First-principles data

amorphous gallium-zinc oxide (5:1 Ga:Zn), Ga atom (bonded to 5 O; 2.79 Å from the defect) at interstitial H (charge +1; as a hydroxyl; nearest metals Ga at 2.4 Å, Ga at 2.6 Å, Ga at 2.6 Å, Ga at 2.8 Å and Ga at 3.4 Å) by r²SCAN (remark: such values missed their lab check; a learned potential made the glass; includes a lasting rearrangement of the glass) → quadrupole coupling C_Q of ⁷¹Ga 17.3 MHz, field-gradient asymmetry η 0.10
low-density amorphous structure of InGaZnO$_{4}$ at 4.75 grams per cubic centimetre, Ga atom (bonded to 4 O at 1.81 to 1.89 Å), pristine, quenched model 6 by r2SCAN with semicore states (remark: such values missed their lab check; a learned potential made the glass) → quadrupole coupling C_Q of ⁷¹Ga -19.7 MHz
amorphous In-Ga-Zn-O (In:Ga:Zn = 1:3:2), Ga atom (bonded to 4 O; 3.81 Å from the defect) at an O vacancy (charge 0; the missing O was bonded to 2 In, 1 Ga and 1 Zn; nearest metals In at 1.8 Å, In at 1.9 Å, Ga at 2.2 Å, Zn at 2.5 Å and Ga at 3.6 Å) by HSE06 on r2SCAN geometries (remark: such values missed their lab check; a learned potential made the glass) → quadrupole coupling C_Q of ⁷¹Ga 9.9 MHz
amorphous In-Ga oxide (In:Ga = 1:5), Ga atom (bonded to 6 O; 3.63 Å from the defect) at an O vacancy (charge 0; the missing O was bonded to 1 In and 3 Ga; nearest metals Ga at 1.3 Å, In at 2.2 Å, Ga at 2.4 Å, Ga at 3.0 Å and In at 3.5 Å) by r²SCAN (remark: such values missed their lab check; a learned potential made the glass) → quadrupole coupling C_Q of ⁷¹Ga -10.6 MHz, field-gradient asymmetry η 0.70
amorphous Ga2O3, Ga atom (bonded to 5 O; 3.59 Å from the defect) at an O vacancy holding one H (charge -1; as H on metal; the missing O was bonded to 3 Ga; nearest metals Ga at 1.6 Å, Ga at 1.9 Å, Ga at 2.4 Å, Ga at 3.2 Å and Ga at 3.5 Å) by HSE06 on r2SCAN geometries (remark: such values missed their lab check; a learned potential made the glass; metals trap two of the electrons, and in HSE06 such forms are almost never as stable as charge +1) → quadrupole coupling C_Q of ⁷¹Ga -29.4 MHz
amorphous In-Ga-Zn-O (In:Ga:Zn = 1:2:1), Ga atom (bonded to 5 O at 1.85 to 2.09 Å) (the higher in coupling of 2 such), pristine, quenched model 2 by LAK on r2SCAN geometries (remark: such values missed their lab check; a learned potential made the glass) → quadrupole coupling C_Q of ⁷¹Ga 12.8 MHz